First-principles data

Within rev-vdW-DF2, the band of the Mo-Cl stretch of Cl bonded to Mo (one mode per cell) at the reacting site after the step O-MoCl4* + AlEt3 → O-MoEtCl3* + AlEt2Cl (earlier: MoCl5 binds at O-H and loses Cl as HCl) on alpha-cristobalite SiO₂ (101) surface carrying 4.9 × 10¹⁴ single silanols/cm² (lateral cell size 1.6 nm²) (remark: the product may have lower forms) is found to have a mean length of the stretching bonds of 2.256 Å.